Computed values

bare Cu(111), Mo atom (in Cl3Mo; bonded to 3 Cl, and to 4 Cu of the surface) of the adsorbed product of the step MoCl4* → MoCl3* + Cl* (earlier: MoCl5 dissociates at its bond to Cl), coverage 1.14 per nm² | r²SCAN ΔSCF on r²SCAN+rVV10 geometries (remark: not checked against measurements; the product may have lower forms; about the mean of a spin-split line; less sure for a transition metal in a compound) | Mo 3d5/2 core-level shift vs. Mo bonded to 6 C in gaseous molybdenum hexacarbonyl (adsorbate-free surface work function added): -2.11 eV | initial-state part of the Mo 3d5/2 shift (relative to Mo bonded to 6 C in gaseous hexacarbonylmolybdenum, after adding the adsorbate-free surface's work function): 1.05 eV | final-state (screening) part of the Mo 3d5/2 shift (relative to Mo bonded to 6 C in gaseous hexacarbonylmolybdenum, after adding the adsorbate-free surface's work function): -3.16 eV
hydroxyl-terminated α-Al2O3(0001) at a bridging OH coverage of 15.3 nm⁻², Mo atom (in a molecule with no bond to the surface; bonded to 4 N) of intact adsorbed Mo(NtBu)2(NMe2)2, coverage 0.73 per nm² | HSE06 ΔSCF on r²SCAN+rVV10 geometries (remark: not checked against measurements; less sure for a transition metal in a compound) | core-level Mo 3d5/2 binding-energy shift (relative to Mo bonded to 4 N in gaseous Mo(NtBu)2(NMe2)2): -0.60 eV
bare C54-TiSi2(001), Mo atom (bonded to 5 Cl, and to 2 Si and 2 Ti of the surface) of intact adsorbed MoCl5, coverage 0.64 per nm² | RPBE ΔSCF on r²SCAN+rVV10 geometries (remark: not checked against measurements; the thin slab distorts; the surface is metastable, as it has a lower form; at best metastable, as a reacted form is lower; about the mean of a spin-split line; less sure for a transition metal in a compound) | Mo 3d5/2 core-level shift vs. Mo bonded to 6 C in gaseous molybdenum hexacarbonyl (adsorbate-free surface work function added): -2.95 eV
fluorinated (-111) surface of monoclinic HfO2 with 18.3 F atoms per nm², Mo atom (bonded to O and 4 Cl, and to F of the surface) of intact adsorbed MoOCl4, coverage 0.76 per nm² | PBEsol ΔSCF on r²SCAN+rVV10 geometries (remark: not checked against measurements; the surface is metastable, as it has a lower form; less sure for a transition metal in a compound) | shift in molybdenum 3d5/2 binding energy from that of molybdenum bonded to O and 4 Cl in MoOCl4 vapour: -1.03 eV